When triclinic C16H14CdO7 (space group P-1) is calculated with r²SCAN+rVV10, the oxygen 2p occupation number per atom is 4.7 and the O 2p-band center vs. VBM (occupied states) is -4.77 eV.
When hexagonal La3LuBeS7 (space group P63) is calculated with DFT (r2SCAN), the lanthanum 5d occupation number per atom is 1.7, the lanthanum 4f occupation number per atom is 0.2, the La 4f-band center vs. VBM (occupied states) is -1.30 eV, the lutetium 5d occupation number per atom is 2.1, the lutetium 4f occupation number per atom is 14 and the Lu 4f-band center vs. VBM (occupied states) is -3.94 eV.